Simulation summary

crystal	system	functional	remark	solute binding energy at the most stable site relative to a substitutional site in bulk CoSi2, negative if bound [eV]
Cu substituting for Si at the Σ11 (113)[1-10] symmetric tilt grain boundary in fluorite CoSi2	one solute atom per 0.94 nm²	PBEsol	not checked against measurements	-1.22